Computed values

- In diffusion along the coincidence interface of Rh(111) with Al-terminated α-Al2O3(0001), 3:1 heterointerface supercell, azimuthal angle 30°, misfit strain of -2.2% and -2.2% accommodated in Al2O3: DFT (r2SCAN) (remark: this method missed its lab check; an idealized interface; the cell's two interfaces act on each other across the thin layer) relative energy of substitutional In, referenced to the most stable In state there 0.09 eV, energy of the In–vacancy complex on Rh sites above the most stable In configuration there 0.00 eV